crystal; system; method; remark; result
Ir(111) surface, no adsorbates or surface termination groups; reaction Si2H6 → SiH3* + SiH3* (dissociative adsorption), in-plane supercell area 1.02 nm²; r2SCAN+rVV10; "not checked against measurements; other bonds change too"; E_rxn (product vs. separated reactants) -5.53 eV
zinc-blende Si0.5Ge0.5; Se_Si, ordered alloy phase, net charge +2; r2SCAN meta-GGA; "such values missed their lab check; one k-point can split like atoms by about 0.3 eV; the frozen core may make Si's shifts 10 to 20% too large"; initial-state Si 2p core-level binding-energy shift relative to the perfect crystal, averaged over 12 atoms 4.0 Å from the defect center 0.55 eV
adsorbate-free Ru (0001) facet; Mo atom (bonded to 4 N, and to 3 Ru of the surface) of intact adsorbed Mo(NMe2)4, at a coverage of 0.99/nm²; r2SCAN+rVV10; -; "minimum bond distance r_min(Mo–N) 2.06 Å; longest Mo–N bond 2.13 Å; distance from Mo to the nearest surface Ru atom 2.57 Å; longest Mo–Ru(surf) bond length 2.63 Å; Δz above the uppermost heavy atom of the adsorbate-free surface 2.2 Å"
amorphous form of In2O3; In atom (bonded to 6 O at 2.07 to 2.28 Å) (the higher in coupling of 2 such), defect-free, melt-quenched sample 2; r2SCAN meta-GGA; "such values missed their lab check, which had only other elements; a learned potential made the glass"; "C_Q(¹¹⁵In) 175 MHz; ηQ 0.41"
amorphous Si3N4 with 4.3×10¹⁴ cm⁻² NH2 and 4.3×10¹⁴ cm⁻² NH; "reaction N-H* + Hf(NEtMe)4 → N-Hf(NEtMe)3* + HNEtMe (Hf(NEtMe)4 = tetrakis(ethylmethylamido)hafnium) at a full inhibitor layer of butanal (bound by butanal → C4H8O*; 0.9 per nm²), in-plane cell area 1.16 nm²"; r2SCAN+rVV10; "one patch of a glass that a learned potential made; the slab has a lower form"; "Bader atomic charge of the H atom taking part in the reaction, at the transition state 0.48 e; Bader atomic charge of the Hf atom taking part in the reaction, at the transition state 2.44 e"
the gas-phase reaction SnMe2(NMe2)2 → SnMe2(NMe2) + NMe2; -; ωB97M-V//PBE0-D3(BJ); not checked against measurements; "bond strength as the dissociation enthalpy at T = 298 K 252.7 kJ mol⁻¹; ΔrG (298 K, 1 bar) 196 kJ mol⁻¹; ΔrG (500 K, 1 bar) 156 kJ mol⁻¹; ΔrG (700 K, 1 bar) 117 kJ mol⁻¹"
aqueous Si(OSiH3)3-OH + HF2⁻ reaction (Si–O cleavage, SiO2 cluster model); 1 M etchant, 3 more waters treated explicitly, associative channel; ωB97M-V/SMD//B3LYP-D4; this method missed its lab check; "Eel(reactant complex) − Eel(separated reactants) -47.3 kJ mol⁻¹; electronic energy change from the isolated reactants to the first TS (silicon–fluorine bond formation and 2 hydrogen transfers) -29.0 kJ mol⁻¹; relative electronic energy of the first intermediate (adduct, separated reactants = 0) -50.9 kJ mol⁻¹; electronic energy change from the isolated reactants to transition state 2 (2 transfers of hydrogen) -27.2 kJ mol⁻¹; electronic energy of the second reaction intermediate (adduct) measured from the reactants at infinite separation -45.9 kJ mol⁻¹; ΔE(TS3, Si–O cleavage) relative to isolated reactants -33.1 kJ mol⁻¹"
gaseous Ti(MeCp)Br3⁺; doublet, cation of: tribromo(methylcyclopentadienyl)titanium; ωB97X-D3(BJ); -; "lowest Hirshfeld spin population on a single Br atom 0.02; maximum Hirshfeld spin population on a single Br atom 0.20"